DFT results

formula	symmetry	system	functional	remark	result
PtNiSi2	No. 11	T/K = 300	r2SCAN meta-GGA	metallic, and in good metals electrons carry most of the heat; the lattice part leaves out scattering by electrons, so may be too high	electronic thermal conductivity by Wiedemann Franz at 300 K 34 W/(m K); lattice thermal conductivity (a) 4.6 W/(m K); lattice thermal conductivity (b) 5.9 W/(m K); lattice thermal conductivity (c) 6.5 W/(m K)
SnIn3O6	No. 148	T/K = 300	r2SCAN meta-GGA	metallic, and in good metals electrons carry most of the heat; the lattice part leaves out scattering by electrons, so may be too high	electronic thermal conductivity by Wiedemann Franz at 300 K 44 W/(m K); lattice thermal conductivity (a) 4.8 W/(m K); lattice thermal conductivity (b) 4.8 W/(m K); lattice thermal conductivity (c) 4.0 W/(m K)
α-Zr5Si4	-	T/K = 300	r2SCAN meta-GGA	metallic, and in good metals electrons carry most of the heat; the lattice part leaves out scattering by electrons, so may be too high	electronic thermal conductivity by Wiedemann Franz at 300 K 8.9 W/(m K); lattice thermal conductivity (a) 8.2 W/(m K); lattice thermal conductivity (b) 8.2 W/(m K); lattice thermal conductivity (c) 6.1 W/(m K)
MnP-type zirconium monotelluride	-	T/K = 300	r2SCAN meta-GGA	metallic, and in good metals electrons carry most of the heat; the lattice part leaves out scattering by electrons, so may be too high	electronic thermal conductivity by Wiedemann Franz at 300 K 9.1 W/(m K); lattice thermal conductivity (a) 8.3 W/(m K); lattice thermal conductivity (b) 7.1 W/(m K); lattice thermal conductivity (c) 5.8 W/(m K)
ordered Hf0.5Zr0.5C	No. 123	T/K = 300	r2SCAN meta-GGA	metallic, and in good metals electrons carry most of the heat; the lattice part leaves out scattering by electrons, so may be too high	electronic thermal conductivity by Wiedemann Franz at 300 K 44 W/(m K); lattice thermal conductivity (a) 42 W/(m K); lattice thermal conductivity (b) 42 W/(m K); lattice thermal conductivity (c) 30 W/(m K)
tungsten digermanide	No. 139	T/K = 300	r2SCAN meta-GGA	metallic, and in good metals electrons carry most of the heat; the lattice part leaves out scattering by electrons, so may be too high	electronic thermal conductivity by Wiedemann Franz at 300 K 27 W/(m K); lattice thermal conductivity 17 W/(m K); isotopically pure lattice thermal conductivity 19 W/(m K); lattice thermal conductivity in 100 nm grains 12 W/(m K); lattice thermal diffusivity 6.5 mm²/s; isochoric heat capacity 2.59 MJ/(m³ K); heat capacity weighted anharmonic linewidth percent of frequency 0.44
alpha2-trititanium aluminide	-	T/K = 300	r2SCAN meta-GGA	metallic, and in good metals electrons carry most of the heat; the lattice part leaves out scattering by electrons, so may be too high	electronic thermal conductivity by Wiedemann Franz at 300 K 14 W/(m K); lattice thermal conductivity 17 W/(m K); isotopically pure lattice thermal conductivity 18 W/(m K); lattice thermal conductivity in 100 nm grains 12 W/(m K); lattice thermal diffusivity 7.5 mm²/s; isochoric heat capacity 2.25 MJ/(m³ K); heat capacity weighted anharmonic linewidth percent of frequency 0.61
Pt7Cu	Fm-3m	at 300 K	r2SCAN meta-GGA	metallic, and in good metals electrons carry most of the heat; the lattice part leaves out scattering by electrons, so may be too high	electronic thermal conductivity by Wiedemann Franz at 300 K 76 W/(m K); lattice thermal conductivity 4.7 W/(m K); isotopically pure lattice thermal conductivity 4.7 W/(m K); lattice thermal conductivity in 100 nm grains 3.7 W/(m K); lattice thermal diffusivity 1.7 mm²/s; isochoric heat capacity 2.70 MJ/(m³ K); heat capacity weighted anharmonic linewidth percent of frequency 1.8
MnP-type nickel germanide	-	T/K = 300	r2SCAN meta-GGA	metallic, and in good metals electrons carry most of the heat; the lattice part leaves out scattering by electrons, so may be too high	electronic thermal conductivity by Wiedemann Franz at 300 K 67 W/(m K); lattice thermal conductivity 7.1 W/(m K); isotopically pure lattice thermal conductivity 7.3 W/(m K); lattice thermal conductivity in 100 nm grains 5.2 W/(m K); lattice thermal diffusivity 2.4 mm²/s; isochoric heat capacity 2.90 MJ/(m³ K); heat capacity weighted anharmonic linewidth percent of frequency 1.3
Au2V	No. 71	T/K = 300	r2SCAN meta-GGA	metallic, and in good metals electrons carry most of the heat; the lattice part leaves out scattering by electrons, so may be too high	electronic thermal conductivity by Wiedemann Franz at 300 K (PBEsol) 18 W/(m K); lattice thermal conductivity 6.9 W/(m K); isotopically pure lattice thermal conductivity 6.9 W/(m K); lattice thermal conductivity in 100 nm grains 4.9 W/(m K); lattice thermal diffusivity 2.9 mm²/s; isochoric heat capacity 2.39 MJ/(m³ K); heat capacity weighted anharmonic linewidth percent of frequency 1.1
In7Pt3	No. 229	T/K = 300	r2SCAN meta-GGA	metallic, and in good metals electrons carry most of the heat; the lattice part leaves out scattering by electrons, so may be too high	electronic thermal conductivity by Wiedemann Franz at 300 K 52 W/(m K); lattice thermal conductivity 2.3 W/(m K); isotopically pure lattice thermal conductivity 2.3 W/(m K); lattice thermal conductivity in 100 nm grains 1.5 W/(m K); lattice thermal diffusivity 1.2 mm²/s; isochoric heat capacity 1.88 MJ/(m³ K); heat capacity weighted anharmonic linewidth percent of frequency 2.9
Nb2B3	No. 63	T/K = 300	r2SCAN meta-GGA	metallic, and in good metals electrons carry most of the heat; the lattice part leaves out scattering by electrons, so may be too high	electronic thermal conductivity by Wiedemann Franz at 300 K 62 W/(m K); lattice thermal conductivity (a) 74 W/(m K); lattice thermal conductivity (b) 47 W/(m K); lattice thermal conductivity (c) 86 W/(m K)